DFT results

Crystal, Space group, Method, Result
orthorhombic Ca2Cu3Si5, #72, r2SCAN, Im ε_inter at ħω = 3 eV 18; Im ε_inter at ħω = 5 eV 8.4
tetragonal Au2LiMgSr, #119, r2SCAN, Im ε_inter at ħω = 0.5 eV 77; Im ε_inter at ħω = 0.75 eV 61; Im ε_inter at ħω = 1 eV 24; Im ε_inter at ħω = 1.25 eV 14; Im ε_inter at ħω = 1.5 eV 13; Im ε_inter at ħω = 2 eV 13